[r2SCAN+rVV10] fluorinated anatase TiO2(101), with 5.2 terminal F and 5.2 bridging F per nm², etch step *TiF2 + HCl(g) → *TiF2-Cl + H (on 1 O) (HCl splitting its H-Cl bond), 1.16 nm² cell: final-state length of the newly formed Ti–Cl bond = 2.28 Å